Calculated properties

C10H8MnN14 in P-1 by r2SCAN+rVV10 => volume 11.0 Å³ per atom
GaPSe2S2 in P1, triclinic by r2SCAN+rVV10 shifted to the HSE06 gap => onset of direct absorption at 1 per μm 3.36 eV, computed onset above band gap 0.66 eV, onset of direct absorption at 10 per μm 3.77 eV, direct absorption at 589 nm 0.00 per μm, efficiency of an ideal solar cell 0.5 μm thick by direct absorption 1.6 %
Sc4Pt3Ge in R-3m by DFT-r2SCAN => volume 18.0 Å³ per atom
Mg6MnCrO8 in P4/mmm, tetragonal by r2SCAN+U => states at the Fermi level 0.047 per eV per atom
Dy4B4O11F2 in C2/c, monoclinic by DFT-HSE06 (remark: 4f levels left out) => computed band gap 7.29 eV
Nb3V3Rh2 in R32, rhombohedral by DFT-r2SCAN => reflectance (450 nm) 63 %, reflectance (550 nm) 70 %, reflectance (633 nm) 69 %, reflectance (650 nm) 69 %
Ca3Y5S8 in R-3m, rhombohedral by DFT-r2SCAN => permittivity at 633 nm (ε1) -3.0, permittivity at 633 nm (ε2) 1.3
Mn2Co2NiIrGa2 in P-4m2, tetragonal by DFT-r2SCAN => volume 12.3 Å³ per atom
CuCdPtO4 in Imma, orthorhombic by r2SCAN+U => electrons per atom (filled shells, Cu 3d) 9.2, band centre from the valence band top (filled shells, Cu 3d) -3.55 eV, electrons per atom (filled shells, Cd 4d) 9.9, band centre from the valence band top (filled shells, Cd 4d) -7.50 eV, electrons per atom (filled shells, Pt 5d) 7.6, band centre from the valence band top (filled shells, Pt 5d) -3.68 eV
Mn3Co in Immm, orthorhombic by DFT-r2SCAN => formation energy -0.12 eV per atom
BaIr2Ge2 in I4/mmm, tetragonal by DFT-r2SCAN => electrons per atom (filled shells, Ge 4p) 3.0, band centre from the Fermi level (filled shells, Ge 4p) -3.71 eV
Sc5Mg4Pd2 in Pbam, orthorhombic by DFT-r2SCAN => states at the Fermi level per eV per atom of its element (Sc 3d) 1.34, states at the Fermi level per eV per atom of its element (Pd 4d) 0.088
Fe3BO6 in Pnma by r2SCAN+U => gap slope with pressure -3.5 meV/GPa, computed gap slope with log volume 0.69 eV, computed least direct gap slope with log volume 0.69 eV, log moment slope with log volume 0.09, hydrostatic bulk modulus 197 GPa
EuCdP2O7 in P-1 by DFT-r2SCAN => magnetisation 0.57 T, spin polarisation at Fermi level 87 %
Rb3KAg2P2 in Pm, monoclinic by r2SCAN+rVV10 => field gradient Vzz (K) -1.14 ×10²¹ V/m², field gradient's asymmetry (K) 0.05, quadrupole coupling size (K) 1.67 MHz, highest NQR line (K) 0.834 MHz, field gradient Vzz (Ag) -23.0 ×10²¹ V/m², field gradient's asymmetry (Ag) 0.15
Ba5Sn2As6 in Pbam, orthorhombic by r2SCAN+rVV10 => electron mass (along c) 0.13 m_e, electron mass (along b) 0.25 m_e, electron mass (along a) 0.33 m_e
cesium hexachlorotungstate(V) (CsWCl6) in C2/c, monoclinic by r2SCAN+U+rVV10 => bulk modulus 15 GPa
MnRh4AgGa2 in P4/mmm, tetragonal by DFT-r2SCAN => volume 14.1 Å³ per atom
PdAu2Ge4 in P2/m, monoclinic by DFT-r2SCAN => interband ε2 (0.5 eV) 66, interband ε2 (0.75 eV) 57, interband ε2 (1 eV) 40, interband ε2 (1.25 eV) 33, interband ε2 (1.5 eV) 33, interband ε2 (2 eV) 25
Zr3Pt3ZnAl2 in Amm2, orthorhombic by DFT-r2SCAN => formation energy -1.07 eV per atom
WMoRh6 in P-6m2, hexagonal by DFT-r2SCAN => interband ε2 (0.5 eV) 59, interband ε2 (0.75 eV) 50, interband ε2 (1 eV) 43, interband ε2 (1.25 eV) 38, interband ε2 (1.5 eV) 48, interband ε2 (2 eV) 51
silver indium diphosphate (AgInP2O7) in P2_1/c, monoclinic by DFT-r2SCAN => hole mass (at 16° from c) 7.5 m_e, hole mass (along b) 11 m_e, hole mass (at 16° from the normal to the bc plane) 20 m_e
TlPdPaSe3 in Cmcm, orthorhombic by r2SCAN+rVV10 => mean Bader charge (Tl) 0.59 e, mean Bader charge (Pd) -0.17 e, mean Bader charge (Pa) 2.07 e, mean Bader charge (Se) -0.83 e
VMnIrZn in F-43m, cubic by DFT-r2SCAN => mean Bader basin volume (V) 10.1 Å³, mean Bader basin volume (Mn) 11.8 Å³, mean Bader basin volume (Ir) 21.2 Å³, mean Bader basin volume (Zn) 11.5 Å³
CuSbTe in P213 by DFT-r2SCAN => interband ε2 (3 eV) 13, interband ε2 (5 eV) 7.4
RbCu2TaS4 in Ama2, orthorhombic by DFT-r2SCAN => volume 24.4 Å³ per atom
Ca3Pd3Cu2 in Cmcm, orthorhombic by DFT-r2SCAN => width of hyperbolic range 0.00 eV, mean interband ε2 from 800 to 2500 nm 29
InGa5 in Cmmm, orthorhombic by DFT-r2SCAN => states at the Fermi level per eV per atom of its element (In 5s) 0.12, states at the Fermi level per eV per atom of its element (In 5p) 0.22, states at the Fermi level per eV per atom of its element (Ga 4s) 0.10, states at the Fermi level per eV per atom of its element (Ga 4p) 0.23
Cs3HgSn4 in Pmmn, orthorhombic, 119Sn Mössbauer effect by DFT-r2SCAN => mean isomer shift against CaSnO3 or SnO2 2.37 mm/s
C14H14Cu2I2N4 in P-1, triclinic by r2SCAN+rVV10 shifted to the HSE06 gap => refractive index at 589 nm (at 50° from c) 1.86, refractive index at 589 nm (at 57° from a) 2.14, refractive index at 589 nm (at 36° from b) 2.35
Pb3Nb4O13 in R3m by DFT-r2SCAN => nearest neighbours (Nb–O) 1.89 Å, nearest neighbours (Pb–O) 2.18 Å
Sr2Rh3Zn in R-3m, rhombohedral by DFT-r2SCAN => permittivity at 633 nm (ε1) -3.9, permittivity at 633 nm (ε2) 18